Crystal  Space group  Case  Theory  Remark  Computed band gap [eV]
tetragonal LuLi4  #87  -  BEEF-vdW  -  0.00
rhombohedral Pb2ScBiO6  #148  -  HSE06  -  2.83
orthorhombic MnSn2TaO8  #35  -  PBEsol+DMFT  -  1.72
monoclinic Ag3HfF7  #8  +2.4% uniaxial strain parallel to [100]  HSE06  -  3.48
Sr2LuRuO6  P4/mmm  -  HSE06  not the ground state  0.00
tetragonal Fe2Co3Pt2Ni  #119  -  HSE06  -  0.00
tetragonal Nb2Ir3  #139  -  PBEsol  -  0.00
orthorhombic HgCdSeTe  #25  Pmm2 ordered phase, 67% dissimilar pairs  HSE06  -  0.52
triclinic C10H12Br2CuN4O2  #2  under 4 GPa pressure  HSE06+D3(BJ)  -  2.21
C10H3Br2Cl2IN2  P1  at 2 GPa  r2SCAN+rVV10  -  3.08
hexagonal Dy3Li3Si2Ge  #189  using the Dy3Ag3Si2Ge cell parameters  HSE06  -  0.00
rhombohedral CdSc2SnO6  #146  +1% uniaxial strain parallel to [0001]  HSE06  -  4.25